[r²SCANh] Ti₇RuO₁₆ (titanium ruthenium oxide) in Immm: net magnetic moment = 0.00 μB per atom
[r2SCAN] LaPdSb (lanthanum palladium antimonide) in P6₃mc: net magnetic moment = 0.00 μB per atom